- CaGa₃ (space group Pm3̄m): HSEsol elastic stiffness coefficient c44 44.64 GPa, ν_VRH 0.198, longitudinal wave velocity of the polycrystalline aggregate 4.434 km/s, polycrystalline transverse sound velocity 2.722 km/s, θD^el 333.8 K
- MgLaCoAl₂ (space group P4/mmm): SevenNet-l3i5 (machine-learned potential) elastic stiffness coefficient c44 16.38 GPa, ν_VRH 0.320, longitudinal wave velocity of the polycrystalline aggregate 5.042 km/s, polycrystalline transverse sound velocity 2.592 km/s, θD^el 319.8 K
- CsSr2O6I (space group R-3): SevenNet-l3i5+D3(BJ) (machine-learned potential) elastic stiffness coefficient c44 20.25 GPa, ν_VRH 0.304, longitudinal wave velocity of the polycrystalline aggregate 4.152 km/s, polycrystalline transverse sound velocity 2.204 km/s, θD^el 280.7 K
- Mo₃IrAgAl₃ (space group P3m1): PBEsol elastic stiffness coefficient c44 42.13 GPa, ν_VRH 0.344, longitudinal wave velocity of the polycrystalline aggregate 5.309 km/s, polycrystalline transverse sound velocity 2.592 km/s, θD^el 342.8 K